1. low-density amorphous InGaZnO4 (4.75 g/cm³), O atom (bonded to 1 In and 3 Zn at 1.98 to 2.07 Å), pristine, quenched model 5: HSE06 on r²SCAN geometries (remark: such values missed their lab check; a learned potential made the glass) nuclear quadrupole coupling constant C_Q of ¹⁷O 3.10 MHz
2. rocksalt MgO, monodomain epitaxial (111) film, misfit strain +2%, R-3m symmetry, a ≤ b ≤ c in pseudocubic notation, at 0 K and constant strain: r²SCAN+rVV10 with PBEsol's Born charges and ε∞ (remark: not checked against measurements; r2SCAN+rVV10 misses the rise in permittivity seen in real (Be,Mg)O films) mean static relative permittivity 10.5, out-of-plane static dielectric constant 10.4, static κ along the a axis 10.5, static dielectric constant along b 10.5, ε_c(0) 10.5
3. ThCr2Si2-type BaRu2As2 [I4/mmm], r2SCAN structure: HSE06 Sharvin conductance per unit area through the (001) plane 0.199 ×10¹⁵ S/m², Sharvin conductance per unit area through the (100) plane 0.253 ×10¹⁵ S/m², Sharvin conductance per unit area through the (110) plane 0.244 ×10¹⁵ S/m², Sharvin conductance per unit area through the (101) plane 0.256 ×10¹⁵ S/m², Sharvin conductance per unit area through the (111) plane 0.245 ×10¹⁵ S/m²
4. the gas-phase reaction AlMe2(acac) → AlMe(acac) + Me, acac: acetylacetonato: a collision-limit estimate on CCSD(T)//PBE0-D3(BJ) (remark: not checked against measurements) log10(k∞,max/s⁻¹) at 200 °C -21.8, log10(k∞,max/s⁻¹) at 300 °C -14.7, log10(k∞,max/s⁻¹) at 400 °C -9.8
5. gas-phase reaction Zr(OMe)3(SH) → Zr(OMe)3 + SH: PBE0-D3(BJ) reactant Zr-S distance to the leaving group 2.494 angstrom, Σ(Wiberg-Mayer bond orders) to the leaving ligand 0.90, relaxed stretching force constant of the bond being broken 165 N/m, net Bader charge on the leaving group in the reactant -0.63 e, D_e (frozen fragment geometries) 405 kJ mol⁻¹
6. the gas-phase dissociative ionization e⁻ + GeMeBr3 → GeBr3 + CH3⁺ + 2 e⁻: PBE0-D3(BJ)//ωB97X-D3(BJ) (remark: not checked against measurements) thermodynamic energy threshold E_thr at 0 K 13.06 eV
7. a (111) superlattice of rock-salt MgO and BeO, 2 and 1 cation planes in turn, stress-free: PBEsol (remark: not checked against measurements; the rock-salt cell is probably only metastable; the rock-salt cell is far from its ideal form) energy ΔE relative to a phase-separated mixture of 0.667 MgO (B1) and 0.333 BeO (B4) 343.7 meV per formula unit
8. gaseous CH2SiMe3, name: trimethylsilylmethyl radical: binary-encounter-Bethe (BEB) theory on Hartree-Fock orbitals with an ωB97M-V threshold (remark: not checked against measurements) ionization rate constant K_iz for Maxwellian electrons at T_e = 2 eV 3e-16 m³/s, ionization rate constant K_iz for Maxwellian electrons at T_e = 3 eV 2.5e-15 m³/s, ionization rate constant K_iz for Maxwellian electrons at T_e = 5 eV 1.8e-14 m³/s, ionization rate constant K_iz for Maxwellian electrons at T_e = 10 eV 9.8e-14 m³/s